Calculated properties

[DFT-r2SCAN] NaAgCaF4 [Imma, no. 74]: electron effective mass along b = 0.68 m_e, effective electron mass in the c direction = 0.70 m_e, a-axis electron effective mass = 0.71 m_e
[r2SCAN+rVV10] Tl2Y2TiS6 [C2/m, no. 12]: magnitude of the Ti quadrupole coupling constant = 4.22 MHz, highest Ti NQR frequency = 0.882 MHz
[DFT-r2SCAN] CaCu8As4 [I4/m, no. 87]: average interband ε₂ between 800 and 2500 nm = 19
[DFT-r2SCAN] Hf2Ni [I4/mcm, no. 140]: real part of the relative permittivity at 633 nm = -6.9, imaginary part of the dielectric function at 633 nm = 20